HSE06+SOC gives an In₀.₅₆₂₅Ga₀.₄₃₇₅As₀.₅P₀.₅/InP heterostructure on InP(110) a conduction band offset Ec(InP) − Ec(In₀.₅₆₂₅Ga₀.₄₃₇₅As₀.₅P₀.₅) of 0.161 eV, a valence band offset Ev(In₀.₅₆₂₅Ga₀.₄₃₇₅As₀.₅P₀.₅) − Ev(InP) of 0.295 eV, a calculated band gap of In₀.₅₆₂₅Ga₀.₄₃₇₅As₀.₅P₀.₅ of 0.928 eV and a calculated band gap of InP of 1.38 eV.

a dielectric-dependent hybrid+SOC gives SrHfO3/KTaO3 on KTaO3(001) a valence band offset Ev(SrHfO₃) − Ev(KTaO₃) of -0.172 eV, a calculated band gap of SrHfO₃ of 6.31 eV and a calculated band gap of KTaO₃ of 3.77 eV.

r2SCAN+rVV10 gives an InBi(001) [P4/nmm]/V₂AlC(0001) [P6₃/mmc] stack an ideal work of separation of 2.54 J m-2, a smallest cross-interface atomic separation of 2.71 angstrom and a ΔΦ (InBi relative to V₂AlC) of -0.456 eV.

r2SCAN with HSE06 band edges gives HfO₂ covered by TcTi (remark: a learned potential made the glass; doubtful) an EF − Ev at the interface of 4.02 eV.

r2SCAN+rVV10 with HSE06 band edges gives the Tl(0001)/1L WSe₂ contact (remark: this method failed a lab check: a barrier's change between two contacts, against spectra) an Ec − EF at the interface of 0.397 eV and an EF − Ev at the interface of 1.35 eV.

r2SCAN+rVV10 predicts that P-3m1 CaO2H2(0001) on Fd-3m Ge(111) has an ideal work of separation of 0.271 J m-2, a smallest cross-interface atomic separation of 2.53 angstrom and a dipole-induced potential shift at the interface of -0.816 eV.

r2SCAN+rVV10 gives a LaMg₃(111) [Fm3̄m]/Cu(111) [Fm3̄m] stack an ideal work of separation of 2.41 J m-2, a smallest cross-interface atomic separation of 2.42 angstrom and a ΔΦ (LaMg₃ relative to Cu) of -1.20 eV.

r2SCAN+rVV10 predicts that a CaI₂(0001) [P3̄m1]/GaAs(110) [F4̄3m] stack has an ideal work of separation of 0.185 J m-2, a smallest cross-interface atomic separation of 3.90 angstrom and a dipole-induced potential shift at the interface of -0.190 eV.

r2SCAN+rVV10 gives R-3m GaGeTe(0001) on F-43m InP(111)B an ideal work of separation of 0.346 J m-2, a smallest cross-interface atomic separation of 2.84 angstrom and a dipole-induced potential shift at the interface of -0.660 eV.

r2SCAN with HSE06 band edges predicts that a CoSi/GaAs(100) Schottky junction (remark: this method failed a lab check: a barrier's change between two contacts on one III–V crystal; this method failed a lab check: a barrier's change between two nitrides or other such compounds on Si or Ge) has an Ec − EF at the interface of 0.687 eV and an EF − Ev at the interface of 0.539 eV.

r2SCAN+rVV10 predicts that the 2D heterostructure CaI₂/PtO₂ has an E_bind of 11.3 meV/Å^2, an interlayer separation of 3.19 angstrom and an interface dipole (ID) of -0.129 eV.

r2SCAN+rVV10 gives a ZrGe(110) [Pnma]/InI(111) [Cmcm] stack a smallest cross-interface atomic separation of 2.86 angstrom and a dipole-induced potential shift at the interface of -0.159 eV.

r2SCAN+rVV10 with HSE06 band edges gives an Al(100) [Fm3̄m]/ThOSe(001) [P4/nmm] stack (remark: this method failed a lab check: a barrier's change between two metals on one substrate) an Ec − EF at the interface of -0.264 eV and an EF − Ev at the interface of 1.57 eV.

r2SCAN+rVV10 gives a Mo₂N(101) [I4₁/amd]/BN(0001) [P6₃/mmc] stack, lattice match 2 (remark: this method failed a lab check: work of separation) an ideal work of separation of 0.764 J m-2.

HSE06+SOC gives an AlP/AlAsP (P fraction 0.75) heterostructure on AlP(001) a conduction band offset Ec(AlAs₀.₂₅P₀.₇₅) − Ec(AlP) of 0.0135 eV, a valence band offset Ev(AlP) − Ev(AlAs₀.₂₅P₀.₇₅) of -0.235 eV, a calculated band gap of AlP of 2.25 eV and a calculated band gap of AlAs₀.₂₅P₀.₇₅ of 2.03 eV.

HSE06+SOC gives In0.0625Al0.3125Ga0.625N/GaN on GaN(0001) a conduction band offset Ec(GaN) − Ec(In₀.₀₆₂₅Al₀.₃₁₂₅Ga₀.₆₂₅N) of -0.165 eV, a calculated band gap of In₀.₀₆₂₅Al₀.₃₁₂₅Ga₀.₆₂₅N of 3.47 eV and a calculated band gap of GaN of 3.22 eV.

r2SCAN+rVV10 predicts that Pnma MoO3(100) on P63mc InN(10-10) has an ideal work of separation of 0.542 J m-2, a smallest cross-interface atomic separation of 2.25 angstrom and a dipole-induced potential shift at the interface of 1.42 eV.

Experimentally, the interface of GaN with SiC has a valence band offset of 0.48 eV (in size, (0001) face, type II, capacitance-voltage). Experimentally, the interface of SiC with GaN has a conduction band offset of 0.62 eV (in size, on 6H-SiC, type-II). r2SCAN+rVV10 with HSE06 band edges gives GaN(0001)A [P6₃mc] with a SiC(111)B [F4̄3m] overlayer, lattice match 2 a valence band offset Ev(SiC) − Ev(GaN) of -0.0271 eV and a conduction band offset Ec(SiC) − Ec(GaN) of -1.00 eV.

r2SCAN+rVV10 with HSE06 band edges gives F-43m InP(110) on P21/c As2S3(010) a valence band offset Ev(InP) − Ev(As₂S₃) of 0.998 eV and a conduction band offset Ec(InP) − Ec(As₂S₃) of -0.324 eV.

r²SCAN gives cubic Cu (Im3̄m, No. 229) a net spin moment of 0.0 μ_B/atom.

r2SCAN+rVV10 predicts that a SiS₂(110) [Ibam]/CdCN₂(112̄0) [R3̄m] stack, lattice match 3 has an ideal work of separation of 0.224 J m-2, a smallest cross-interface atomic separation of 2.89 angstrom and a dipole-induced potential shift at the interface of -0.442 eV.

r2SCAN+rVV10 gives the Pt(111)/1L PbI₂ contact a work of adhesion W_adh for rigid separation of 0.559 J m-2, an interface distance d of 2.82 angstrom, a WF of the contact of 5.83 eV and a vacuum level (VL) shift due to the added sheet of -1.17 eV.

r2SCAN+rVV10 predicts that a Ni₃S₂(101̄1) [R32]/Ca₂PI(101̄4) [R3̄m] stack (remark: this method failed a lab check: work of separation) has an ideal work of separation of 0.923 J m-2.

r2SCAN+rVV10 predicts that F-43m ZnSe(110) on Cmcm Al2TiO5(010) has an ideal work of separation of 0.364 J m-2, a smallest cross-interface atomic separation of 2.07 angstrom and a dipole-induced potential shift at the interface of -0.248 eV.